At the LDA level, a tetragonal silver thiogallate(110) slab (4.0 Å film) (remark: doubtful: it includes the strain energy of another functional's geometry) shows a surface energy per unit area of 0.50 J/m².
As measured, In (I4/mmm) has a mean surface energy of 0.63 J/m² (generally measured just below the melting point). According to LDA (VWN), a bcc indium(110) slab (5.4 Å film) (remark: doubtful: it includes the strain energy of another functional's geometry) has a surface energy per unit area of 0.53 J/m².
According to PET-OMat-S (machine-learned potential), a hexagonal close-packed lutetium(0001) slab (13.7 Å film) has a surface energy per unit area of 0.87 J/m².
According to LDA, the (100) surface of AuCuAl<sub>2</sub> intermetallic [P2<sub>1</sub>/m, #11] (12.4 Å film) (remark: doubtful: it includes the strain energy of another functional's geometry) has a surface energy per unit area of 1.41 J/m².
According to MEAM (force field), the (110) surface of Ni2Cu3 [I4/mmm] (3.5 Å film) has a surface energy per unit area of 1.53 J/m².
At the PBE level, a L12 Ni<sub>3</sub>Fe(111) slab (6.1 Å film) shows a surface energy per unit area of 2.02 J/m².
At the LDA level, the (110) surface of RuIrNiCu [Pmm2] (6.5 Å film) (remark: doubtful: it includes the strain energy of another functional's geometry) shows a surface energy per unit area of 2.86 J/m².
At the PET-OMat-S (machine-learned potential) level, the (001) surface of vanadium tungsten silicide VW<sub>2</sub>Si<sub>6</sub> [Immm, #71] (9.5 Å film) shows a surface energy per unit area of 2.62 J/m².
According to PBEsol, a zirconium nitride(10-10) slab [P6<sub>3</sub>/mmc, #194] (11.0 Å film) has a surface energy per unit area of 2.39 J/m².
At the PET-MAD-S 1.6 (machine-learned potential) level, the (010) surface of hafnium zirconium nitride HfZrN [Cmmm, #65] (11.5 Å film) shows a surface energy per unit area of 2.33 J/m².
According to AM05, a wurtzite aluminum phosphide(10-10) slab (10.1 Å film) (remark: doubtful: it includes the strain energy of another functional's geometry) has a surface energy per unit area of 0.79 J/m².
According to PBE, a CaF2-type nickel disilicide(111) slab (12.6 Å film) has a surface energy per unit area of 0.99 J/m².